DFT results

When SrPbCr2O8 (I-4m2, no. 119) is calculated with PET-OMAD-S (machine-learned potential), the bulk modulus B is 61 GPa. When RuH3 (Pm-3m, no. 221) is calculated with MACE-MPA-0 (machine-learned potential), the bulk modulus B is 198 GPa. When InTlF6 (R-3, no. 148) is calculated with SevenNet-0 (machine-learned potential), the bulk modulus B is 19 GPa. When AuCu2Ag (P4/mmm, no. 123) is calculated with PET-OMat-S (machine-learned potential), the bulk modulus B is 124 GPa. When HfZrIrCo (F-43m) is calculated with DFT (PBEsol) (remark: not the ground state), the bulk modulus B is 185 GPa. We ran hybrid DFT (HSE06) on K5AuBi2 (R-3m, no. 166) and found that its bulk modulus B is 15 GPa. When RbLiTeBr4Cl2 (C2, no. 5) (same cell size and shape as CsLiTeBr4Cl2) is calculated with DFT (PBEsol), the bulk modulus B is 8 GPa. When NaRhS2 (P-3m1, no. 164) is calculated with hybrid DFT (HSE06), the bulk modulus B is 76 GPa.